First-principles data

- monoclinic AlNbO4 (space group C2/m): BEEF-vdW (remark: doubtful: it includes the strain energy of another functional's geometry) heat of formation -2.90 eV atom⁻¹
- intermetallic Rh2CdZn3 (space group Cmmm, #65): SevenNet-l3i5 (machine-learned potential) (remark: doubtful: it relaxed to a cell whose proportions differ from the given one's by over 8%) lowest optical-branch frequency at the BZ center (negative for an imaginary mode) 67.57 cm-1
- H4PbNCl3 (space group R3): PET-MAD-S 1.6 (machine-learned potential) (remark: without LO-TO splitting) top zone-centre optical mode 3347 cm-1
- ZnHgSeTe (space group P3m1, #156): LDA (remark: doubtful: it includes the strain energy of another functional's geometry) heat of formation -0.29 eV atom⁻¹
- intermetallic Sr2Ag (space group I4/mcm, #140): HSE06 density of states within about 0.2 eV of the Fermi energy 0.727 states/eV per atom
- intermetallic Mg4GaSn (space group P4/mmm, #123): LDA heat of formation -0.13 eV atom⁻¹
- Ga7P3N3Sb (space group R3m, #160): r2SCAN density of states within about 0.4 eV of the Fermi energy 0.097 states/eV per atom
- strontium palladium copper germanide SrPdCuGe2 (space group I-4m2, #119), pressurized to 8 GPa: PET-OMAD-S (machine-learned potential) volume 17.3 A^3/atom
- lanthanum palladium arsenide LaPdAs (space group I4_1md, #109): SevenNet-0 (machine-learned potential) arithmetic mean of the Voigt and Reuss shear moduli 20.52 GPa, isotropic Young's modulus in the Voigt–Reuss–Hill (VRH) scheme 57.29 GPa, C11 114.3 GPa, C12 70.92 GPa, C13 80.61 GPa, C33 141.1 GPa
- hafnium vanadium molybdenum silicide Hf6VMoSi4 (space group C2/m, #12): MS0 formation energy referenced to the Cmmm phases of Hf3MoSi2 and Hf3VSi2 2.807 meV/atom
- Zn3PbSe2Te2 (space group Cm, #8): DD-r²SCANH calculated E_g 1.85 eV
- lanthanum lithium oxide LaLiO2 (space group P6_3/mmc, #194): LDA orientationally averaged electronic relative permittivity ε_r,∞ 3.573, mean long-wavelength refractive index 1.890, optical anisotropy Δn (n_e − n_o) -0.273
- magnesium indium oxide Mg2In2O5 (space group R3m, #160), +3% strain along the [0001] axis, no transverse cell relaxation: r2SCAN elastic strain energy 7.367 meV/atom, uniaxial stress (tension positive) 5.969 GPa
- Hf4CuGeC2 (space group P-6m2): PBEsol lowest optical-branch frequency at the BZ center (negative for an imaginary mode) 40.70 cm-1
- Pb4Hg2Se4TeS (space group Cm): r2SCAN (remark: doubtful: the gap is so narrow that the bands may be inverted) electron effective mass m* 0.22 m_e
- Si2TeS3 (space group C2, #5): PBEsol polycrystalline longitudinal sound velocity 3.807 km/s, polycrystalline shear wave velocity 2.276 km/s, Debye temperature from elastic constants 257.2 K
- potassium rhodium selenide KRhSe2 (space group R-3m, #166): rev-vdW-DF2 volume 22.8 A^3/atom
- AlGa2BN4 (space group P-42m, #111): r2SCAN (remark: without LO-TO splitting) top zone-centre optical mode 767 cm-1
- marcasite iron disulfide (space group Pnnm, #58), +1.5% (001) biaxial strain, out-of-plane dimension fixed: LMBJ calculated E_g^dir 2.203 eV
- C4S6 (space group P2_1/c, #14): r²SCAN+D3(BJ) (remark: without LO-TO splitting) top zone-centre optical mode 1434 cm-1
- magnesium mercury zinc selenide MgHgZn3Se5 (space group R3m, #160): PBEsol (remark: without LO-TO splitting) top zone-centre optical mode 312 cm-1
- Ca2ClFAt2 (space group P-4m2): mBEEF (remark: doubtful: it includes the strain energy of another functional's geometry) formation energy referenced to the P4/nmm phases of CaFAt and CaClAt 87.27 meV/atom
- yttrium scandium indium nitride YScIn2N4 (space group P4/mmm, #123), +3.6% (001) biaxial strain: LDA (remark: without LO-TO splitting) top zone-centre optical mode 552 cm-1
- potassium sodium bismuth bromide KNa2BiBr6 (space group R3, #146), -0.8% (0001) biaxial strain: MACE-MPA-0 (machine-learned potential) elastic strain energy 0.304 meV/atom, half-trace of the in-plane stress tensor (compression negative) -0.171 GPa